Computed values

With LAK with a full core hole on r²SCAN geometries, we obtain for an O atom (neighbours Ga at 1.81 Å (which has 4 O), In at 2.07 Å (6 O), In at 2.26 Å (6 O)) in a-InGaZnO₄ (cooling rate 270 K/ps) (defect-free, quenched sample 1, 1 eV broadening, energy scale calibrated to ZnO's measured peak) (remark: such values missed their lab check; a learned potential made the glass) a leading-edge position of the O K-edge XAS at σ_abs = 0.25 Mb of 531.48 eV, a centre of gravity of the oxygen K-edge X-ray absorption spectrum over 528–548 eV of 538.40 eV, an energy position of peak 1 of 2 in the O K-edge X-ray absorption near-edge structure of 533.1 eV and an O K-edge photoabsorption peak location (no. 2 of 2) of 536.9 eV. With HSE06-D3(BJ)//r²SCAN+rVV10, we obtain for the etch step (*O)3SiCl + HF(g) + HF(g) → (*O)3SiF + HCl(g) + HF(g) (HF replacing Cl, with a second HF as the proton's relay) on α-cristobalite SiO2(101) with 4.9 Cl per nm² (1.63 nm² cell) (remark: r2SCAN+rVV10 missed its lab check on barriers) a forward barrier from the adsorbed state of 1.20 eV, a ΔE‡ measured from the separated reactants of 0.70 eV and a ΔE‡_rev (adsorbed products → TS) of 1.59 eV.